{"formula": "HfSi3O8", "sg": "P2/m", "xc": "GW (G0W0@PBE)", "calculated lowest direct band-gap energy E_dir [eV]": 3.882}
{"formula": "GeSi3", "sg": "Fmm2", "xc": "vdW-DF-cx", "volume [Å3/atom]": 21.9}
{"formula": "TaCoAl10", "sg": "R-3", "case": "-1.6% biaxial strain in the (0001) plane", "xc": "DFT-PBEsol", "volume [Å3/atom]": 14.8}
{"formula": "TiNbCN", "sg": "P4/mmm", "xc": "PBE+rVV10L", "volume [Å3/atom]": 10.6}
{"formula": "InGaSe3", "sg": "P6_3/mmc", "xc": "DFT-PBE", "remark": "doubtful", "isotropic shear modulus μ (Hill approximation) [GPa]": 16.48, "Hill Young's modulus EH [GPa]": 44.89, "elastic constant C11 [GPa]": 74.22, "elastic constant C12 [GPa]": 59.28, "elastic constant C13 [GPa]": 30.82, "elastic constant C33 [GPa]": 98.55}
{"formula": "FeCo2Ni", "sg": "P-6m2", "xc": "EAM (force field)", "volume [Å3/atom]": 11.2}
{"formula": "rhombohedral perovskite BiAlO3", "case": "-1.2% uniaxial strain along [0001]", "xc": "PW91", "effective mass of electrons [m_0]": 0.42}
{"formula": "rock-salt terbium nitride", "xc": "PET-OMat-S (machine-learned potential)", "longitudinal wave velocity of the polycrystalline aggregate [km/s]": 5.798, "polycrystalline transverse sound velocity [km/s]": 3.558, "θD from the mean sound velocity [K]": 473.0}
{"formula": "La6MgInC2", "sg": "P4/mmm", "xc": "SevenNet-0 (machine-learned potential)", "remark": "without LO-TO splitting", "highest Γ-point phonon frequency [cm^-1]": 347}
{"formula": "HfMoZr2Te8", "case": "sheet", "xc": "DFT-r2SCAN", "remark": "doubtful: it includes the strain energy of another functional's geometry", "E_form [eV atom⁻¹]": -0.76}
{"formula": "Ba2TiPbO6", "sg": "Amm2", "case": "+2.4% biaxial strain in the (100) plane", "xc": "DFT-PBE", "orientationally averaged effective hole mass (harmonic average) [m_0]": 1.288}
{"formula": "IrCu", "sg": "R-3m", "xc": "LAK", "volume [Å3/atom]": 13.6}